Within unimolecular rate theory on ωB97M-V//PBE0-D3(BJ), gaseous C2H6 (10 Pa in 100 Pa of N2) (remark: this method missed its lab check on main-group rates; faster routes may be missing) is found to have a log10 of an upper bound on the summed rates of all one-step unimolecular decomposition channels in s⁻¹ at 100 °C of -35.4, a log10 of an upper bound on the summed rates of all one-step unimolecular decomposition channels in s⁻¹ at 200 °C of -24.4, a log10 of an upper bound on the summed rates of all one-step unimolecular decomposition channels in s⁻¹ at 300 °C of -17.4 and a log10 of an upper bound on the summed rates of all one-step unimolecular decomposition channels in s⁻¹ at 400 °C of -12.5.